Computed values

| compound | space group | case | experiment | functional | remark | ionization potential (IP) [eV] |
|---|---|---|---|---|---|---|
| trigonal AlGaN₂ | P3m1 | (112̄0) surface, 7.9 Å film | - | PBE0@PBE | - | 6.95 |
| CdI2-type magnesium bromide | - | isolated sheet, 3 layers | - | PBE+D3 | - | 7.20 |
| rhombohedral CdZnTe₂ | R3m | (112̄0) surface, 9.0 Å film | - | PBE | - | 5.30 |
| Sb2Ge3O9 | - | sheet | - | PBEsol | - | 6.43 |
| CuPt-ordered InGaAs2 | R3m | (11-20) surface, 4.2 Å film | - | RPBE | - | 4.96 |
| orthorhombic GeSiO₄ | C222₁ | (110) surface, 15.0 Å film | - | PBE | - | 8.43 |
| orthorhombic lead selenide (PbSe) | Cmcm | isolated sheet, 2 layers | - | HSE06@PBE | - | 4.78 |
| NbS₂I₂ | - | isolated sheet | - | LDA | - | 5.72 |
| SnBiSbTe4 | R3m | sheet, 2 layers | - | PBE | doubtful | 4.74 |
| wurtzite GaP | P63mc | (10-10) surface, 13.3 Å film | GaP (F-43m): ionisation energy = 6 eV (approximate) | r²SCAN | - | 5.43 |
| monoclinic Cs₂AuCuO₂ | C2/m | (010) surface, 11.6 Å film | - | r²SCAN | - | 2.29 |
| rhombohedral CdHgSTe | R3m | (112̄0) surface, 6.5 Å film | - | PBEsol | - | 5.37 |
| Cd3HgTe4 | Cm | (010) surface, 9.2 Å film | - | LDA | - | 5.44 |
| alpha-cristobalite silica | - | (001) surface, 7.0 Å film | SiO2 (amorphous): ionisation energy = 9.4 eV | r2SCAN+D3(BJ) | - | 8.42 |
| Sn₃GeS₄Se₄ | - | isolated sheet | - | HSE06@PBE | doubtful | 6.43 |
| monoclinic SrCaZn₄P₄ | C2/m | (010) surface, 4.0 Å film | - | HSE06@PBE | - | 4.78 |